{"formula": "MnZr₆Cl₁₅", "sg": "Im-3m, No. 229", "xc": "hybrid DFT (HSE06)", "calculated Eg [eV]": 0.52}
{"formula": "NaCaB₅O₉", "sg": "P2₁/c, No. 14", "xc": "hybrid DFT (HSE06)", "calculated Eg [eV]": 7.28}
{"formula": "YCuSe₂", "sg": "P1, No. 1", "xc": "hybrid DFT (HSE06)", "calculated Eg [eV]": 1.52}
{"formula": "TlLaP₂Se₆", "sg": "P2₁/c, No. 14", "xc": "hybrid DFT (HSE06)", "calculated Eg [eV]": 2.58}
{"formula": "Fe₂CoAlC", "sg": "P4/mmm, No. 123", "xc": "hybrid DFT (HSE06)", "calculated Eg [eV]": 0.00}
{"formula": "ZrRhZnAl", "sg": "F-43m, No. 216", "xc": "hybrid DFT (HSE06)", "calculated Eg [eV]": 0.00}
{"formula": "Mg₂NiAs₂", "sg": "P6₃/mmc, No. 194", "xc": "hybrid DFT (HSE06)", "calculated Eg [eV]": 0.00}
{"formula": "Ni₃Sb₂", "sg": "Ibam, No. 72", "xc": "hybrid DFT (HSE06)", "calculated Eg [eV]": 0.00}
{"formula": "Rb4Ce3PuS8", "sg": "R-3m", "xc": "r2SCAN+rVV10", "calculated Eg [eV]": 0.36}
{"formula": "RbPbPaS4", "sg": "Imma", "xc": "hybrid DFT (HSE06)", "calculated Eg [eV]": 2.04}
{"formula": "C₁₄H₁₁Cl₂NO", "sg": "Cc, No. 9", "xc": "hybrid DFT (HSE06)", "calculated Eg [eV]": 4.44}
{"formula": "LiCdRuF₆", "sg": "P-31c, No. 163", "xc": "hybrid DFT (HSE06)", "calculated Eg [eV]": 2.78}
{"formula": "K₂Zn(H₂P₂O₇)₂·2H₂O", "sg": "P-1, No. 2", "xc": "hybrid DFT (HSE06)", "calculated Eg [eV]": 7.13}
{"formula": "MgMnSn", "sg": "P4/nmm, No. 129", "xc": "DFT (r2SCAN)", "calculated Eg [eV]": 0.00}
{"formula": "Y3Sc2Al3O12", "sg": "Ia-3d", "observed": "band gap = 6.0 eV (garnet, 298 K)", "xc": "hybrid DFT (HSE06)", "calculated Eg [eV]": 6.11}
{"formula": "Ta₃Te₄Se₂", "sg": "P3m1, No. 156", "xc": "hybrid DFT (HSE06)", "calculated Eg [eV]": 0.00}
{"formula": "Ca₃TeO₆", "sg": "R-3, No. 148", "xc": "DFT (r2SCAN)", "calculated Eg [eV]": 4.35}
{"formula": "Fe₄O₂(O₃)(AsO₄)₃(O₂)₂", "sg": "Cmm2, No. 35", "xc": "hybrid DFT (HSE06)", "calculated Eg [eV]": 2.75}
{"formula": "YMg₉Cu₂", "sg": "I4₁/amd, No. 141", "xc": "DFT (r2SCAN)", "calculated Eg [eV]": 0.00}
{"formula": "GeAsP", "sg": "P1, No. 1", "xc": "hybrid DFT (HSE06)", "calculated Eg [eV]": 1.37}
{"formula": "Ho(TeO₃)Cl", "sg": "Pnma, No. 62", "xc": "hybrid DFT (HSE06)", "remark": "4f levels left out", "calculated Eg [eV]": 5.29}
{"formula": "LiBaPuO3", "sg": "P21/m", "xc": "DFT (r2SCAN)", "calculated Eg [eV]": 0.48}
{"formula": "SbP₄O₁₂", "sg": "P2₁, No. 4", "xc": "hybrid DFT (HSE06)", "calculated Eg [eV]": 1.26}
{"formula": "Sr₃As₄", "sg": "Fdd2, No. 43", "xc": "hybrid DFT (HSE06)", "calculated Eg [eV]": 1.14}